Task: estimate the r2SCAN+rVV10 result for the band of the rock of CH3 bonded to C (mixed with the rock of CH2 bonded to C and O; the highest in wavenumber of 3 such; 3 modes per cell) at the reacting site after the step O-H* + Hf(OEt)4 → O-Hf(OEt)3* + EtOH on Q³ α-cristobalite SiO2(101) surface (4.9 SiOH nm⁻²) (1.6 nm² surface cell) (remark: such values missed their lab check in r2SCAN+rVV10; the product may have lower forms).
Answer: harmonic vibrational frequency (intensity-weighted average) 1174 cm-1 and harmonic frequency of the deuterated isotopologue (D replacing H) 966 cm-1